AgSn in Cmcm
functional: r2SCAN meta-GGA
d_NN(Ag–Ag): 2.87 Å
shortest Ag–Sn distance: 2.89 Å

Cs2NaCmI6 in Fm-3m
functional: r2SCAN+rVV10
shortest Cm–I bond length: 3.04 Å
shortest Na–I distance: 3.06 Å
shortest Cs–I distance: 4.31 Å

NbFeSn in F-43m
functional: r2SCAN meta-GGA
shortest Fe–Sn distance: 2.61 Å
shortest Nb–Fe distance: 2.61 Å

La2Rh4PtAs3 in P-4m2
functional: r2SCAN meta-GGA
shortest Rh–As distance: 2.36 Å
shortest Rh–Pt distance: 2.74 Å
shortest La–Rh distance: 2.99 Å

Ca6Sn2NF in Fm-3m
functional: r2SCAN meta-GGA
shortest Ca–N distance: 2.36 Å
shortest Ca–F distance: 2.53 Å
shortest Ca–Sn distance: 3.46 Å

Mg8ZnAl2 in Immm
functional: r2SCAN meta-GGA
shortest Mg–Zn distance: 2.67 Å
shortest Mg–Al distance: 2.93 Å
d_NN(Mg–Mg): 2.99 Å

BaLa2BeS5 in P2_1/c
functional: r2SCAN meta-GGA
shortest Be–S distance: 2.07 Å
shortest La–S distance: 2.85 Å
shortest Ba–S distance: 3.19 Å

KAg5F6 in C2/m
functional: r2SCAN meta-GGA
shortest Ag–F distance: 2.26 Å
shortest K–F distance: 2.55 Å

BaNiN in P4_2/mmc
functional: r2SCAN meta-GGA
shortest Ni–N distance: 1.81 Å
shortest Ba–N distance: 2.79 Å

CaIr2Al9 in I4_1/amd
functional: r2SCAN meta-GGA
shortest Ir–Al distance: 2.59 Å
shortest Ca–Al distance: 3.29 Å

La3Mg11 in Immm
functional: r2SCAN meta-GGA
d_NN(Mg–Mg): 2.88 Å
shortest La–Mg distance: 3.49 Å

Ti3Ga in I4/mmm
functional: r2SCAN meta-GGA
shortest Ti–Ga distance: 2.76 Å
d_NN(Ti–Ti): 2.76 Å

Sr6SbAs2P in P2_1/c
functional: r2SCAN+rVV10
shortest Sr–P distance: 2.93 Å
shortest Sr–As distance: 3.07 Å
shortest Sr–Sb distance: 3.15 Å

Co3Ni in Pm-3m
functional: r2SCAN meta-GGA
d_NN(Co–Co): 2.47 Å
shortest Co–Ni distance: 2.47 Å

SrRhSb2 in Cmcm
functional: r2SCAN+rVV10
shortest Rh–Sb distance: 2.57 Å
shortest Sr–Sb distance: 3.45 Å

Zr3Fe4Ge2Si2 in Immm
functional: r2SCAN meta-GGA
shortest Fe–Si distance: 2.37 Å
shortest Fe–Ge distance: 2.43 Å
shortest Zr–Ge distance: 2.78 Å
shortest Zr–Si distance: 2.78 Å

Ba9Ge3N2 in P-3m1
functional: r2SCAN meta-GGA
shortest Ba–N distance: 2.51 Å
shortest Ba–Ge distance: 3.82 Å

Cs2InPu3O12 in C2/m
functional: r2SCAN+U
shortest Pu–O distance: 1.88 Å
shortest In–O distance: 2.13 Å
shortest Cs–O distance: 3.34 Å

Sc3Hf2Cu3 in Immm
functional: r2SCAN meta-GGA
shortest Hf–Cu distance: 2.74 Å
shortest Sc–Cu distance: 2.74 Å

Hg4CdSe5 in P3m1
functional: r2SCAN+rVV10
shortest Cd–Se distance: 2.64 Å
shortest Hg–Se distance: 2.66 Å

Mn2Ir5GeB2 in P4/mbm
functional: r2SCAN meta-GGA
shortest Ir–B distance: 2.16 Å
shortest Ir–Ge distance: 2.56 Å
shortest Mn–B distance: 2.64 Å

ThMgSi2 in I4_1/amd
functional: r2SCAN meta-GGA
d_NN(Si–Si): 2.35 Å
shortest Mg–Si distance: 2.77 Å
shortest Th–Si distance: 3.08 Å

Ho8CoIn3 in P6_3mc
functional: r2SCAN meta-GGA
shortest Ho–Co distance: 2.69 Å
shortest Ho–In distance: 3.05 Å

NbMoIrPt in Pmmm
functional: r2SCAN meta-GGA
shortest Ir–Pt distance: 2.78 Å
shortest Nb–Mo distance: 2.78 Å

Rb3Ac2InO6 in C2/m
functional: r2SCAN meta-GGA
shortest In–O distance: 2.29 Å
shortest Ac–O distance: 2.53 Å
shortest Rb–O distance: 2.87 Å

RhInGa in P-62m
functional: r2SCAN meta-GGA
shortest Rh–Ga distance: 2.57 Å
shortest Rh–In distance: 2.77 Å

Ba2PtZn3 in Fmmm
functional: r2SCAN meta-GGA
shortest Pt–Zn distance: 2.56 Å
shortest Ba–Pt distance: 3.38 Å
shortest Ba–Zn distance: 3.42 Å

beta-Ta2H in C222
functional: r2SCAN meta-GGA
shortest Ta–H distance: 1.93 Å

KCdPdF6 in Imma
functional: r2SCAN meta-GGA
shortest Pd–F distance: 1.95 Å
shortest Cd–F distance: 2.16 Å
shortest K–F distance: 2.74 Å

CsNaF3 in C2/m
functional: r2SCAN meta-GGA
d_NN(F–F): 1.72 Å
shortest Na–F distance: 2.21 Å
shortest Cs–F distance: 2.94 Å

DyTaO4 in P2/c
functional: r2SCAN meta-GGA
shortest Ta–O distance: 1.87 Å
shortest Dy–O distance: 2.29 Å

C22H30MgO10 in P-1
functional: r2SCAN+rVV10
shortest H–O distance: 0.97 Å
shortest H–C distance: 1.09 Å
shortest C–O distance: 1.22 Å
d_NN(C–C): 1.42 Å
shortest Mg–O distance: 2.02 Å